First-principles data

Ag5Cu4(10-11) surface (P-3m1), thickness t = 9.5 Å / HSE06 hybrid DFT (remark: doubtful: it includes the strain energy of another functional's geometry) / surface energy 0.92 J/m²
NiRhF6(10-10) surface (R-3), thickness t = 5.7 Å / r2SCAN+rVV10 (remark: doubtful: it includes the strain energy of another functional's geometry) / surface energy 0.71 J/m²
Mg5Hf3 (P4/mmm) / PET-OMat-S (machine-learned potential) / shear modulus (Hill average) 28.10 GPa / Young's modulus (Hill average) 71.58 GPa / elastic constant C11 118.6 GPa / elastic constant C12 20.77 GPa / elastic constant C13 36.15 GPa / elastic constant C33 63.83 GPa
V4C2PS (P-6m2) / HSE06 hybrid DFT (remark: doubtful: it includes the strain energy of another functional's geometry) / formation energy -0.83 eV per atom
ordered In0.6Ga0.4Sb (I-4m2) / DFT (PBEsol) / shear modulus (Hill average) 23.24 GPa / Young's modulus (Hill average) 59.59 GPa / elastic constant C11 79.79 GPa / elastic constant C12 21.73 GPa / elastic constant C13 34.98 GPa / elastic constant C33 67.37 GPa
Cd3SeTe2 (Cm), Bi(Te) center (site 3 of 4), 1/12 substitution / r2SCAN meta-GGA (remark: doubtful) / substitution energy 2.17 eV
ordered In0.5Al0.5N (Pm), C(N) center (site 2 of 8), x_C = 6.25% / DD-RSH-CAM (remark: doubtful: the run may have ended in a false, metastable or unconverged electronic or spin state) / theoretical widest gap near the Fermi level 1.063 eV / theoretical gap between filled and empty levels 0.000 eV / net spin moment of the cell 0.000 μB / largest spin moment on one atom 0.000 μB [experimental value: In0.5Al0.5N (alloy, wurtzite, P63mc): optical gap 2.56 eV (film, sputtered on sapphire, degenerate n-type 10^20-10^21 cm-3, Burstein-Moss shifted)]
Pt3Ni2Au(110) surface (P4/mmm), thickness t = 3.9 Å / DFT (PBEsol) / work function 5.58 eV
Ta3W (P4/mmm), neutral N interstitial, 32-atom cell / HSE06 hybrid DFT / density of states within about 0.4 eV of the Fermi level 0.799 states/eV per atom
PtAl3 (Pnma) / HSE06 hybrid DFT / density of states within about 0.4 eV of the Fermi level 0.199 states/eV per atom
ordered ReSe0.5Te1.5 (P-1), two-dimensional crystal, 1L nanosheet / BEEF-vdW / ionization potential 4.99 eV
Li3NbO4 (Pmn21) / DFT-LDA (remark: doubtful: it includes the strain energy of another functional's geometry) / formation energy -2.68 eV per atom
Ti2WB2(100) surface (P4/mbm), thickness t = 6.0 Å / TM / density of states within about 0.2 eV of the Fermi level 0.691 states/eV per atom
gamma-CuMoO4 (P-1), Fe substituting for Cu (site 1 of 3), 1 in 6 / r2SCAN meta-GGA / largest spin moment on one atom 3.919 μB
LiAlO2 (I41/amd) / HSE06 hybrid DFT / theoretical widest gap near the Fermi level 8.139 eV / theoretical gap between filled and empty levels 8.139 eV
CsMnBr3 (P63/mmc) / r2SCAN+rVV10 (remark: not the ground state) / largest spin moment on one atom 4.598 μB [experimental value: ordered moment 3.5 μB (CsNiCl3 type, for Mn, 4.5 K)]